{"compound": "O vacancy with added N near the amorphous HfO2/amorphous In2O3 interface", "system": "2.0 Å into the amorphous HfO2 from interface 1", "method": "HSE", "remark": "one site in one model; the defect moves or rebonds away from this site", "integrated spin density in charge state +3 [μ_B]": 0.00, "shortest bond length of the N atom, to O, charge state +3 [Å]": 1.429, "atomic charge of N in the intrinsic atomic orbital basis, charge state +3 [e]": -0.16}
{"compound": "interstitial H near the interface of amorphous SiO2 on monolayer MoS2", "system": "0.4 Å into the monolayer MoS2 from interface 2, bonded to 1 O at charge +1, bonded to 1 S at charge -1", "method": "HSE06+D3(BJ)", "remark": "one site in one model", "integrated spin density in charge state 0 [μ_B]": 1, "shortest bond length of the H atom, to S, charge state 0 [Å]": 1.374, "atomic charge of H in the intrinsic atomic orbital basis, charge state 0 [e]": 0.10, "largest Hirshfeld atomic magnetic moment, on Mo, in charge state 0 [μ_B]": 0.68}